Simulation summary

Formula & Theory & d_min(Hf–Si), adsorbate Hf to surface Si [Å] & Nearest-neighbor distance from adsorbate Hf to surface Hf [Å] & d_min(N–Hf), adsorbate N to surface Hf [Å] & Maximum Hf-C bond length within the adsorbate [Å] & Maximum C-H bond length within the adsorbate [Å] & Intra-adsorbate Hf–N bond length [Å] \\
\hline
Hf(N(CH3)2) adsorbed on Si-terminated HfSi(210) (axes b < c < a) & rev-vdW-DF2 & 2.51 & 3.07 & 2.30 & 2.72 & 1.15 & 2.20 \\